Calculated properties

When C-for-Si substitution at the (131) twin boundary of C54-TiSi2 (1.37 solute atoms per nm², with a the shortest axis and c the longest) is calculated with DFT (PBEsol) (remark: not checked against measurements), the energy of segregation from the same kind of site in bulk TiSi2 to the most stable site (negative if bound) is -1.38 eV.